First-principles data

Within RPBE, orthorhombic ordered Mg0.5Zn0.5 (Pmma) (remark: doubtful: the cell and its end members may not have kept one structure) is found to have an energy of mixing from Mg and Zn in the P63/mmc structure of -86.39 meV/atom.